Formula  Space group  Case  Method  Remark  Result
Bi4As2S3  P-3m1  (0001) surface, ending in S over Bi  r2SCAN+rVV10  -  surface energy σ 0.15 J/m^2
alpha-As2Te3  C2/m  Sn on As's site, site 4i at 0.29 0 0.86  DD-RSH-CAM  -  ZPL for capture of a valence-band hole (initial charge state -1) 0.39 eV; reorganisation energy λ for hole capture by a centre of charge -1 0.09 eV; PL peak position for radiative hole capture by the -1 charge state 0.31 eV; luminescence band width at 300 K for capture of a hole by the defect with charge -1 0.16 eV
C₂₁H₁₄BrClN₂  #2  point defect S_{Cl}  HSE06  -  (0/-) charge transition level above the VBM 2.25 eV; (0/-) charge transition level below the CBM 1.76 eV
AuAsS  #29  -  r2SCAN+rVV10  -  mean atomic volume 21.9 Å3/atom
B6P  R-3m  Ge on P's site  r2SCAN with HSE06 band edges  -  zero-phonon line for electron capture in charge state 0 2.34 eV; reorganisation energy λ for electron capture by a centre of charge 0 0.21 eV; ⟨ħω⟩ (e⁻ capture, initial q = 0) 91 meV; lower bound on the HR factor for electron capture at charge 0 2.3; classical barrier height Eb for radiationless electron capture at defect charge 0 5.47 eV; peak emission energy Eem for electron capture at charge 0 (if radiative) 2.13 eV
InV₂O₆(010) surface  #2  O termination above V  r2SCAN+U  -  surface energy σ 0.85 J/m^2
rutile titanium(IV) oxide  -  Cuᵢ migration, singly positive  CCSD(T) embedded in RPA+  this method missed its lab check  energy barrier to migration along [0 0 1] 0.18 eV
KBi₂CuS₄(110) surface  #36  S termination above K, from the bulk band edges  r2SCAN  -  electron affinity χ 3.70 eV